Calculated properties

CaPbTi2O6 (Pmm2); DFT (PBEsol); volume per atom: 12.6 A^3/atom
Hg<sub>3</sub>Zn<sub>3</sub>S<sub>3</sub>TeSe<sub>2</sub> (P31m); DFT (PBEsol) (remark: doubtful: the gap is so narrow that the bands may be crossed or inverted); calculated minimum vertical band gap: 0.142 eV
TaTiC<sub>2</sub> (P4/mmm); DFT (PBEsol); electronic density of states near the Fermi level (within about 0.2 eV): 0.295 states/eV per atom; mean magnitude of the group velocity on the Fermi surface: 6.871 10⁵ m/s
MnFePtCo5 (Pmmm), -3.6% uniaxial strain along [001]; BLYP; net magnetization: 1.39 μB per atom
spinel nickel cobalt sulfide, +1.5% (001) biaxial strain; DFT (PBEsol); volumetric mass density: 5.122 g/cm^3; mean NN distance: 2.171 angstrom; smallest first-neighbour distance of nickel: 2.153 angstrom; longest Ni bond length in the first coordination shell: 2.153 angstrom; ε<sub>⊥</sub> (normal to the (001) plane): -1.327 %
Bi3SbTe6, sheet, +3.2% biaxial strain in its plane; HSE06@PBE; calculated E<sub>g</sub>: 0.97 eV
B<sub>3</sub>P<sub>2</sub>As (Cmc2<sub>1</sub>); DFT (r2SCAN); lattice parameter a: 3.246 angstrom; unit cell dimension b: 16.88 angstrom; cell parameter along the c axis: 5.386 angstrom; volumetric mass density: 3.810 g/cm^3; mean NN distance: 1.972 angstrom
Ca<sub>4</sub>NSbBr<sub>2</sub> (I-4m2); revPBE+D3(BJ); calculated minimum vertical band gap: 1.808 eV
Hf2TiNbN4 (R3m); DFT (PBEsol); lattice parameter a: 3.108 angstrom; cell parameter along the c axis: 30.49 angstrom; volumetric mass density: 10.82 g/cm^3; mean NN distance: 2.184 angstrom; smallest first-neighbour distance of niobium: 2.203 angstrom; longest Nb bond length in the first coordination shell: 2.218 angstrom
ordered LiCaSb<sub>0.5</sub>As<sub>0.5</sub> (Pmm2), uniaxially strained by +2.4% along [100]; DFT (PBE); electronic density of states near the Fermi level (within about 0.2 eV): 0.126 states/eV per atom; total energy per atom referenced to zero strain: 2.373 meV per atom; uniaxial stress σ (positive in tension): 1.576 GPa
cubic Sn<sub>3</sub>Y, uniaxially strained by -3.6% along [111]; DFT (r2SCAN) (remark: doubtful); electronic density of states near the Fermi level (within about 0.2 eV): 0.462 states/eV per atom
MgPb2Se2Te (Imm2); PW91; enthalpy of formation: -0.73 eV atom⁻¹